Computed values

We ran DFT-HSE06 on half-Heusler TbNiSb in F-43m and found that its intrinsic thermopower at room temperature is 237 μV/K, its intrinsic thermopower at 600 K is 100 μV/K and its intrinsic thermopower at 900 K is 53 μV/K.
We ran r2SCAN with spin–orbit coupling on Zr2Ni2AlBi in I-42d (remark: The undoped crystal's own electrons and holes change the coefficient by 10 μV/K or more up to 10¹⁹ per cm³ at 600 K and up to 10²⁰ at 900 K, and the second set's often at heavier doping and lower temperature too. Those values, of which some even have their sign reversed, hang on the gap, and on giving electrons and holes the same relaxation time. HSE06 gives these bands a gap of 0.68 eV) and found that its undoped a-axis Seebeck coefficient at 600 K is -368 μV/K, its undoped a-axis Seebeck coefficient at 900 K is -300 μV/K, its undoped c-axis Seebeck coefficient at 600 K is -450 μV/K and its undoped c-axis Seebeck coefficient at 900 K is -346 μV/K.
We ran r2SCAN with spin–orbit coupling on BaLa2ZnS5 in I4/mcm and found that its undoped a-axis Seebeck coefficient at 900 K is -411 μV/K and its undoped c-axis Seebeck coefficient at 900 K is 348 μV/K.
We ran r2SCAN with spin–orbit coupling on PbS3 in P21/m (remark: The undoped crystal's own electrons and holes change the coefficient by 10 μV/K or more up to 10¹⁸ per cm³ at 600 K and up to 10¹⁹ at 900 K, and the second set's often at heavier doping and lower temperature too. Those values hang on the gap, and on giving electrons and holes the same relaxation time. r2SCAN usually makes a gap too narrow. HSE06 gives these bands a gap of 0.60 eV) and found that its intrinsic S at room temperature along the principal axis with the smallest σ is -281 μV/K, its intrinsic S at T = 600 K along the principal axis with the smallest σ is -31 μV/K and its intrinsic S at T = 900 K along the principal axis with the smallest σ is 98 μV/K.
When NbSb2 (niobium diantimonide) in C2/m is calculated with r2SCAN with spin–orbit coupling (remark: The undoped crystal's own electrons and holes change the coefficient by 10 μV/K or more up to 10²⁰ per cm³ at 300 K, up to 10²¹ at 600 K and up to 10²¹ at 900 K, and the second set's often at heavier doping and lower temperature too. Those values, of which some even have their sign reversed, hang on the overlap, and on giving electrons and holes the same relaxation time. HSE06 gives these bands no gap), the thermopower S (undoped, best-conducting direction, 300 K) is -16 μV/K, the thermopower S (undoped, best-conducting direction, 600 K) is -45 μV/K, the thermopower S (undoped, best-conducting direction, 900 K) is -53 μV/K, the Seebeck coeff. (intrinsic, 2nd most conductive direction, 300 K) is -1 μV/K, the Seebeck coeff. (intrinsic, 2nd most conductive direction, 600 K) is -10 μV/K and the Seebeck coeff. (intrinsic, 2nd most conductive direction, 900 K) is -11 μV/K.
When CaRu2As2 in I4/mmm is calculated with r2SCAN with spin–orbit coupling (remark: The undoped crystal's own electrons and holes change the coefficient by 10 μV/K or more up to 10²¹ per cm³ at 300 K, up to 10²¹ at 600 K and up to 10²¹ at 900 K, and the second set's often at heavier doping and lower temperature too. Those values, of which some even have their sign reversed, hang on the overlap, and on giving electrons and holes the same relaxation time. r2SCAN can close a real gap. HSE06 gives these bands no gap), the intrinsic thermopower at room temperature is -2 μV/K, the intrinsic thermopower at 600 K is -3 μV/K and the intrinsic thermopower at 900 K is -4 μV/K.
When tetragonal zirconium oxysulfide in P4/nmm is calculated with HSE06 with spin–orbit coupling, the undoped a-axis Seebeck coefficient at 900 K is -246 μV/K and the undoped c-axis Seebeck coefficient at 900 K is -247 μV/K.
When HfBe5 in P6/mmm is calculated with r2SCAN with spin–orbit coupling (remark: The undoped crystal's own electrons and holes change the coefficient by 10 μV/K or more up to 10²¹ per cm³ at 300 K, up to 10²¹ at 600 K and up to 10²¹ at 900 K, and the second set's often at heavier doping and lower temperature too. Those values hang on the overlap, and on giving electrons and holes the same relaxation time. HSE06 gives these bands no gap), the intrinsic thermopower at room temperature is 10 μV/K, the intrinsic thermopower at 600 K is 16 μV/K and the intrinsic thermopower at 900 K is 17 μV/K.
We ran r2SCAN with spin–orbit coupling on perovskite CaZrS3 in Pnma and found that its intrinsic thermopower at 900 K is -234 μV/K.
When TaTe4 (tantalum tetratelluride) in P4/mcc is calculated with HSE06 with spin–orbit coupling, the undoped a-axis Seebeck coefficient at room temperature is -14 μV/K, the undoped a-axis Seebeck coefficient at 600 K is -28 μV/K, the undoped a-axis Seebeck coefficient at 900 K is -37 μV/K, the undoped c-axis Seebeck coefficient at room temperature is 3 μV/K, the undoped c-axis Seebeck coefficient at 600 K is 6 μV/K and the undoped c-axis Seebeck coefficient at 900 K is 10 μV/K.
We ran HSE06 with spin–orbit coupling on Na5GaGe2 in P21/m and found that its thermopower S (undoped, best-conducting direction, 300 K) is -377 μV/K, its thermopower S (undoped, best-conducting direction, 600 K) is -292 μV/K, its thermopower S (undoped, best-conducting direction, 900 K) is -234 μV/K, its Seebeck coeff. (intrinsic, 2nd most conductive direction, 300 K) is -536 μV/K, its Seebeck coeff. (intrinsic, 2nd most conductive direction, 600 K) is -230 μV/K and its Seebeck coeff. (intrinsic, 2nd most conductive direction, 900 K) is -176 μV/K.
We ran r2SCAN with spin–orbit coupling on ErS2 in P4/nmm (remark: The undoped crystal's own electrons and holes change the coefficient by 10 μV/K or more up to 10²⁰ per cm³ at 300 K, up to 10²¹ at 600 K and up to 10²¹ at 900 K, and the second set's often at heavier doping and lower temperature too. Those values hang on the overlap, and on giving electrons and holes the same relaxation time. r2SCAN can close a real gap) and found that its intrinsic thermopower at room temperature is 1 μV/K, its intrinsic thermopower at 600 K is 1 μV/K and its intrinsic thermopower at 900 K is 1 μV/K.
When Be2SnSiP4 in I-4 is calculated with r2SCAN with spin–orbit coupling, the intrinsic thermopower at 600 K is 58 μV/K and the intrinsic thermopower at 900 K is 73 μV/K.
When La2Ru3Ge5 in Ibam is calculated with r2SCAN with spin–orbit coupling (remark: The undoped crystal's own electrons and holes change the coefficient by 10 μV/K or more up to 10²¹ per cm³ at 300 K, up to 10²¹ at 600 K and up to 10²¹ at 900 K, and the second set's often at heavier doping and lower temperature too. Those values hang on the overlap, and on giving electrons and holes the same relaxation time. HSE06 gives these bands no gap), the undoped c-axis Seebeck coefficient at room temperature is 15 μV/K, the undoped c-axis Seebeck coefficient at 600 K is -3 μV/K and the undoped c-axis Seebeck coefficient at 900 K is -9 μV/K.
When Cu3NbSe2S2 in Cmm2 is calculated with r2SCAN with spin–orbit coupling, the undoped a-axis Seebeck coefficient at 900 K is 32 μV/K, the b-axis Seebeck coefficient αb (undoped, T = 900 K) is 165 μV/K and the undoped c-axis Seebeck coefficient at 900 K is 66 μV/K.
We ran HSE06 with spin–orbit coupling on Sr2ZnSbP in Cmc21 and found that its undoped a-axis Seebeck coefficient at room temperature is 705 μV/K, its undoped a-axis Seebeck coefficient at 600 K is 362 μV/K, its undoped a-axis Seebeck coefficient at 900 K is 252 μV/K, its b-axis Seebeck coefficient αb (undoped, T = 300 K) is 785 μV/K, its b-axis Seebeck coefficient αb (undoped, T = 600 K) is 510 μV/K and its b-axis Seebeck coefficient αb (undoped, T = 900 K) is 397 μV/K.
When Ca3Mg2Cu2As4 in P-3m1 is calculated with HSE06 with spin–orbit coupling, the intrinsic thermopower at 600 K is 117 μV/K and the intrinsic thermopower at 900 K is 95 μV/K.
We ran r2SCAN with spin–orbit coupling on Sc2Rh5SiB2 in P4/mbm (remark: The undoped crystal's own electrons and holes change the coefficient by 10 μV/K or more up to 10²¹ per cm³ at 300 K, up to 10²¹ at 600 K and up to 10²¹ at 900 K, and the second set's often at heavier doping and lower temperature too. Those values, of which some even have their sign reversed, hang on the overlap, and on giving electrons and holes the same relaxation time. r2SCAN can close a real gap. HSE06 gives these bands no gap) and found that its intrinsic thermopower at room temperature is -11 μV/K, its intrinsic thermopower at 600 K is -22 μV/K and its intrinsic thermopower at 900 K is -32 μV/K.
When MgGeP2 in P-4m2 is calculated with HSE06 with spin–orbit coupling, the intrinsic thermopower at 600 K is -415 μV/K and the intrinsic thermopower at 900 K is -282 μV/K.
We ran r2SCAN with spin–orbit coupling on CdSbS2Br in C2/m and found that its intrinsic thermopower at 900 K is -600 μV/K.
We ran r2SCAN with spin–orbit coupling on InGeS3 in P-31m and found that its intrinsic thermopower at 900 K is -554 μV/K.
We ran HSE06 with spin–orbit coupling on Cu2GaAlTe4 in I-42m and found that its undoped a-axis Seebeck coefficient at 600 K is -321 μV/K, its undoped a-axis Seebeck coefficient at 900 K is -234 μV/K, its undoped c-axis Seebeck coefficient at 600 K is -194 μV/K and its undoped c-axis Seebeck coefficient at 900 K is -107 μV/K.
When Ba4Bi2O in I4mm is calculated with r2SCAN with spin–orbit coupling (remark: The undoped crystal's own electrons and holes change the coefficient by 10 μV/K or more up to 10¹⁸ per cm³ at 600 K and up to 10¹⁹ at 900 K, and the second set's often at heavier doping and lower temperature too. Those values hang on the gap, and on giving electrons and holes the same relaxation time. r2SCAN usually makes a gap too narrow. HSE06 gives these bands a gap of 0.49 eV), the intrinsic thermopower at room temperature is 78 μV/K, the intrinsic thermopower at 600 K is 50 μV/K and the intrinsic thermopower at 900 K is 33 μV/K.
When SrMg5Bi4 in P-3m1 is calculated with r2SCAN with spin–orbit coupling (remark: The undoped crystal's own electrons and holes change the coefficient by 10 μV/K or more up to 10¹⁹ per cm³ at 300 K, up to 10²⁰ at 600 K and up to 10²⁰ at 900 K, and the second set's often at heavier doping and lower temperature too. Those values, of which some even have their sign reversed, hang on the gap, and on giving electrons and holes the same relaxation time. r2SCAN usually makes a gap too narrow. HSE06 gives these bands no gap), the undoped a-axis Seebeck coefficient at room temperature is -240 μV/K, the undoped a-axis Seebeck coefficient at 600 K is -170 μV/K, the undoped a-axis Seebeck coefficient at 900 K is -141 μV/K, the undoped c-axis Seebeck coefficient at room temperature is 136 μV/K, the undoped c-axis Seebeck coefficient at 600 K is 96 μV/K and the undoped c-axis Seebeck coefficient at 900 K is 90 μV/K.